First-principles data

When the zirconium vanadium boride ZrVB4 (Pbam) is calculated with r2SCAN, the nearest neighbours (B–B) is 1.71 Å, the nearest neighbours (V–B) is 2.25 Å and the nearest neighbours (Zr–B) is 2.53 Å.
We ran r2SCAN on the hafnium rhodium arsenide Hf3Rh4As4 (Pm) and found that its nearest neighbours (Rh–As) is 2.42 Å and its nearest neighbours (Hf–As) is 2.65 Å.
When Nb12CuAl3 intermetallic (Pmmm) is calculated with r2SCAN, the nearest neighbours (Nb–Nb) is 2.49 Å, the nearest neighbours (Nb–Al) is 2.86 Å and the nearest neighbours (Nb–Cu) is 2.86 Å.
When LaPtSnSi (P21/m) is calculated with r2SCAN, the nearest neighbours (Pt–Si) is 2.45 Å, the nearest neighbours (Pt–Sn) is 2.69 Å and the nearest neighbours (La–Si) is 3.23 Å.